Computed values

| crystal | symmetry | theory | result |
|---|---|---|---|
| SrMnFeP2 | I-4m2 | r²SCAN | zz component of the Sr electric-field-gradient tensor in its principal axis system -2.07 ×10²¹ V/m²; EFG asymmetry parameter η at the Sr site 0.00; magnitude of the Sr quadrupole coupling constant 15.2 MHz; highest Sr NQR frequency 2.54 MHz; zz component of the Mn electric-field-gradient tensor in its principal axis system 3.56 ×10²¹ V/m²; EFG asymmetry parameter η at the Mn site 0.00 |
| monoclinic InGaAl₂O₆ | C2/c | r²SCAN | zz component of the In electric-field-gradient tensor in its principal axis system 11.6 ×10²¹ V/m²; EFG asymmetry parameter η at the In site 0.59; magnitude of the In quadrupole coupling constant 216 MHz; highest In NQR frequency 34.9 MHz; zz component of the Ga electric-field-gradient tensor in its principal axis system -10.4 ×10²¹ V/m²; EFG asymmetry parameter η at the Ga site 0.04 |
| Eu2TeF2 | I4/mmm | r²SCAN | zz component of the Eu electric-field-gradient tensor in its principal axis system 5.00 ×10²¹ V/m²; EFG asymmetry parameter η at the Eu site 0.00; magnitude of the Eu quadrupole coupling constant 109 MHz; highest Eu NQR frequency 32.7 MHz; zz component of the Te electric-field-gradient tensor in its principal axis system 2.11 ×10²¹ V/m²; EFG asymmetry parameter η at the Te site 0.00 |
| rhombohedral Bi$_{2}$Se$_{3}$ | - | r2SCAN+rVV10 | zz component of the Bi electric-field-gradient tensor in its principal axis system 1.56 ×10²¹ V/m²; EFG asymmetry parameter η at the Bi site 0.00; magnitude of the Bi quadrupole coupling constant 15.9 MHz; highest Bi NQR frequency 2.66 MHz |